First-principles data

We ran AM05 on CsKH2 (space group R3m) and found that its mean electronic relative permittivity is 3.061, its long-wavelength refractive index (mean over directions) is 1.750 and its birefringence (extraordinary less ordinary index) is 0.035.
We ran GGA-PBEsol on ordered Mg0.5Cd0.5Te0.5S0.5 (space group Pm, no. 6) (remark: doubtful) and found that its mean electronic relative permittivity is 6.311 and its long-wavelength refractive index (mean over directions) is 2.512.
When Ag3AuTe2 (space group R32) is calculated with GGA-PBEsol (remark: doubtful), the mean electronic relative permittivity is 13.57 and the long-wavelength refractive index (mean over directions) is 3.684.
When K2RbBiF6 (space group R3, no. 146) (+2% biaxial strain in the (11-20) plane) is calculated with r²SCAN+D3(BJ)-ATM, the mean electronic relative permittivity is 2.092 and the long-wavelength refractive index (mean over directions) is 1.446.
When wurtz-stannite Cu2CdSiS4 (at 5 GPa) is calculated with r²SCAN+D3(BJ)-ATM, the mean electronic relative permittivity is 6.796 and the long-wavelength refractive index (mean over directions) is 2.607.
We ran GGA-PBEsol on BeZnSe2 (space group R3m, no. 160) (remark: doubtful: it relaxed to a cell whose proportions differ from the given one's by over 8%) and found that its mean electronic relative permittivity is 6.685, its long-wavelength refractive index (mean over directions) is 2.586 and its birefringence (extraordinary less ordinary index) is 0.032.
When Tl2CaF4 (space group I4/mmm, no. 139) is calculated with EV93, the mean electronic relative permittivity is 2.964, the long-wavelength refractive index (mean over directions) is 1.722 and the birefringence (extraordinary less ordinary index) is 0.036.
When Na2In3Cl5 (space group C2/m, no. 12) is calculated with r²SCAN, the mean electronic relative permittivity is 4.295 and the long-wavelength refractive index (mean over directions) is 2.072.
We ran GGA-PBEsol on Zn2Hf2S5O (space group P1, no. 1) and found that its mean electronic relative permittivity is 8.492 and its long-wavelength refractive index (mean over directions) is 2.914.
When LiAgTa2S6 (space group R3) is calculated with GGA-PBEsol (remark: doubtful), the mean electronic relative permittivity is 19.06 and the long-wavelength refractive index (mean over directions) is 4.365.
We ran r²SCAN+D3(BJ)-ATM on Ag2ZnSiO4 (space group I-42m, no. 121) (remark: doubtful) and found that its mean electronic relative permittivity is 4.231 and its long-wavelength refractive index (mean over directions) is 2.057.
We ran LDA on ordered Cs0.5K0.5HO (space group P1, no. 1) and found that its mean electronic relative permittivity is 2.828 and its long-wavelength refractive index (mean over directions) is 1.682.
We ran GGA-PBEsol on InGaSSe2 (space group Cc, no. 9) (-1.5% biaxial strain in the (010) plane, other dimensions held) (remark: doubtful) and found that its mean electronic relative permittivity is 7.876 and its long-wavelength refractive index (mean over directions) is 2.807.
When lithium hexafluorotitanate (Li2TiF6) (space group P-31m, no. 162) is calculated with LDA, the mean electronic relative permittivity is 2.609, the long-wavelength refractive index (mean over directions) is 1.615 and the birefringence (extraordinary less ordinary index) is 0.019.
When AlGa2P2Sb (space group Cm, no. 8) (+2% biaxial strain in the (100) plane, other dimensions held) is calculated with r²SCAN (remark: doubtful), the mean electronic relative permittivity is 10.52 and the long-wavelength refractive index (mean over directions) is 3.243.
We ran r²SCAN on Mg2TaN3 (space group Cmc21) and found that its mean electronic relative permittivity is 4.888 and its long-wavelength refractive index (mean over directions) is 2.211.
When MgTiIrIn (space group F-43m) is calculated with GGA-PBEsol (remark: doubtful), the mean electronic relative permittivity is 22.42 and the long-wavelength refractive index (mean over directions) is 4.735.
When ordered Cd0.25Zn0.75S0.5Se0.5 (space group Amm2, no. 38) is calculated with GGA-PBEsol (remark: doubtful), the mean electronic relative permittivity is 6.881 and the long-wavelength refractive index (mean over directions) is 2.623.
We ran GGA-PBEsol on ordered BeSn0.5Si0.5P2 (space group I-4, no. 82) (+3% biaxial strain in the (001) plane) (remark: doubtful) and found that its mean electronic relative permittivity is 10.77 and its long-wavelength refractive index (mean over directions) is 3.281.
We ran r²SCAN on CsRb2InBr3Cl (space group Pm, no. 6) and found that its mean electronic relative permittivity is 2.840 and its long-wavelength refractive index (mean over directions) is 1.685.
When LuAl3O6 (space group R3, no. 146) is calculated with r²SCAN+D3(BJ)-ATM, the mean electronic relative permittivity is 3.447, the long-wavelength refractive index (mean over directions) is 1.857 and the birefringence (extraordinary less ordinary index) is -0.034.
We ran GGA-PBEsol on Sr2P2O2S3 (space group C2/m, no. 12) (remark: doubtful) and found that its mean electronic relative permittivity is 11.14 and its long-wavelength refractive index (mean over directions) is 3.338.
We ran GGA-PBEsol on silver aluminum telluride (AgAlTe2) (space group I-42d, no. 122) (-0.8% biaxial strain in the (110) plane) (remark: doubtful) and found that its mean electronic relative permittivity is 9.106 and its long-wavelength refractive index (mean over directions) is 3.018.
When Sc6YGaO12 (space group R-3, no. 148) is calculated with HLE16, the mean electronic relative permittivity is 4.219, the long-wavelength refractive index (mean over directions) is 2.054 and the birefringence (extraordinary less ordinary index) is -0.021.
When InGaAl2Sb3As (space group Cm) is calculated with r²SCAN (remark: doubtful), the mean electronic relative permittivity is 11.91 and the long-wavelength refractive index (mean over directions) is 3.452.
We ran r²SCAN on ordered LiCaBr1.5Cl1.5 (space group P1, no. 1) and found that its mean electronic relative permittivity is 2.884 and its long-wavelength refractive index (mean over directions) is 1.698.
We ran r²SCAN+D3(BJ)-ATM on NaBeP (space group P4/nmm, no. 129) and found that its mean electronic relative permittivity is 6.657 and its long-wavelength refractive index (mean over directions) is 2.580.
We ran GGA-PBEsol on Al7As5Sb2 (space group I-4m2, no. 119) (remark: doubtful) and found that its mean electronic relative permittivity is 10.40, its mean lattice thermal conductivity at 300 K is 27.57 W/(m K), its lattice thermal conductivity across the c axis at 300 K is 33.13 W/(m K), its mean lattice thermal conductivity at 300 K with a single isotope of each element is 27.81 W/(m K) and its long-wavelength refractive index (mean over directions) is 3.224.
When BaTiO3 (Pm-3m) is measured, the refractive index is 2.4 (cubic perovskite, single crystal). When BaTiO3 (P4mm) is measured, the electronic permittivity is 5.76 (approximate, square of visible refractive index 2.4). When BaTiO3 (tetragonal, P4mm) is measured, the size of the birefringence is 0.072 (single crystal, at 546.1 nm). When cubic BaTiO3 (space group Pm-3m) is calculated with GGA-PBEsol, the mean electronic relative permittivity is 6.726, the long-wavelength refractive index (mean over directions) is 2.594 and the birefringence (extraordinary less ordinary index) is 0.000.
When strontium orthoplumbate (Sr2PbO4) (space group Cmce, no. 64) is calculated with r²SCAN, the mean electronic relative permittivity is 4.278 and the long-wavelength refractive index (mean over directions) is 2.068.
We ran GGA-PBEsol on RbIrTe2 (space group P-3m1, no. 164) (remark: doubtful) and found that its mean electronic relative permittivity is 12.48, its mean lattice thermal conductivity at 300 K is 5.195 W/(m K), its lattice thermal conductivity across the c axis at 300 K is 7.106 W/(m K), its lattice thermal conductivity along the c axis at 300 K is 1.373 W/(m K), its mean lattice thermal conductivity at 300 K with a single isotope of each element is 5.280 W/(m K) and its long-wavelength refractive index (mean over directions) is 3.532.
As measured, KBe2BO3F2 (R32) has a refractive index of 1.479 (single crystal, at 589.3 nm, in the basal plane) and a size of the birefringence of 0.0848 (single crystal, at 546 nm). We ran LDA on KBe2BO3F2 (space group R32) and found that its mean electronic relative permittivity is 2.245, its long-wavelength refractive index (mean over directions) is 1.498 and its birefringence (extraordinary less ordinary index) is -0.089.